DFT results

- NiCr4InSe8 (space group F-43m, #216), +2.25% strain along the [001] axis, no transverse cell relaxation: hybrid DFT (HSE06) maximum local spin moment 3.195 μ_B